First-principles data

1. Mg2WPd9 (space group P4/mmm), neutral palladium-on-tungsten antisite (Pd_{W}), 48 atoms/cell: DFT (PBEsol) density of states within about 0.4 eV of the Fermi level 0.788 states/eV per atom
2. Hf3GaN2 (space group P63/mmc), neutral carbon interstitial (C_{i}), 48 atoms/cell: hybrid DFT (HSE06) density of states within about 0.4 eV of the Fermi level 0.284 states/eV per atom
3. ZrMo3Hf2Ta2C4N4 (space group C2/m): hybrid DFT (HSE06) (remark: doubtful: it includes the strain energy of another functional's geometry) formation energy -0.77 eV per atom
4. Ba2InGa7 (space group P-4m2), neutral barium-on-gallium antisite (Ba_{Ga}) (site 2 of 5), relative to the pure elements, supercell of 30 atoms: r2SCAN+SOC (remark: doubtful: it includes the strain energy of another functional's geometry) formation energy 1.61 eV
5. ScRh4 (space group I4/m): hybrid DFT (HSE06) calculated band gap 0.00 eV
6. MgZn3O4 (space group C2/m), (001) face, d_slab = 11.1 Å: rigid-ion Morse (force field) surface energy 0.95 J/m²
7. trinickel phosphide (Ni3P) (space group Cmcm), (001) face, d_slab = 16.4 Å: DFT (PBEsol) work function 4.20 eV
8. Cr2Ni13 (space group P-1), neutral nickel vacancy defect (Vac_{Ni}) (site 5 of 7), 30 atoms/cell: DFT (r2SCAN) density of states within about 0.4 eV of the Fermi level 1.220 states/eV per atom, spin polarisation near the Fermi level -19.62 %, net spin moment of the cell 23.97 μB, largest spin moment on one atom 2.480 μB
9. Ti3WAl2C2 (space group P3m1), Ag substituting for Ti (site 2 of 3), 1 in 12: MACE-MPA-0 (machine-learned potential) substitution energy 3.56 eV
10. Sc4Au2AgGa (space group R-3m): rev-vdW-DF2 density of states within about 0.4 eV of the Fermi level 0.890 states/eV per atom
11. Sc4Ir3Ag (space group R-3m), (11-20) face, d_slab = 6.8 Å: hybrid DFT (HSE06) (remark: doubtful: it includes the strain energy of another functional's geometry) surface energy 1.65 J/m²
12. In2Al6AsSb7 (space group P3m1): M06-SX calculated widest gap near the Fermi level 0.685 eV, calculated gap between filled and empty levels 0.685 eV